* AcCoPH (P4/nmm): r2SCAN meta-GGA μ_Co 0.80 Bohr magnetons
* WMnCoIr (Pmmm): r2SCAN meta-GGA μ_W -0.45 Bohr magnetons, μ_Mn 2.75 Bohr magnetons, μ_Co -1.29 Bohr magnetons, μ_Ir -0.06 Bohr magnetons
* Yb2MgIrO6 (R-3): r2SCAN meta-GGA μ_Yb 0.73 Bohr magnetons, μ_Ir 0.66 Bohr magnetons, μ_O 0.10 Bohr magnetons
* FeGaGe (Fddd): r2SCAN meta-GGA μ_Fe 2.09 Bohr magnetons, μ_Ge -0.05 Bohr magnetons
* Li4FeRhO6 (C2): r2SCAN+U μ_Fe 3.76 Bohr magnetons, μ_Rh -0.73 Bohr magnetons
* CoSn(BO3)2 (R-3): r2SCAN+U μ_Co 2.66 Bohr magnetons
* LaFe4Sn6 (I-42m): r2SCAN meta-GGA μ_La -0.06 Bohr magnetons, μ_Fe 2.62 Bohr magnetons
* KSn2VF8 (P-1): r2SCAN+U+rVV10 μ_V 1.51 Bohr magnetons